Computed values

Task: estimate the DFT (r2SCAN) result for Si at the [001] Σ13 (510) symmetric tilt grain boundary in bcc W (substituting for W 1.3 Å from the boundary plane, one solute atom per 0.77 nm²) (remark: this method missed its lab check).
Answer: energy of the segregated solute minus that of the solute on a substitutional site in bulk W -1.52 eV